| formula | symmetry | theory | formation enthalpy [eV/atom] |
|---|---|---|---|
| Sc4Mn3Ga16 | P4/mmm | DFT (PBE) | -0.36 |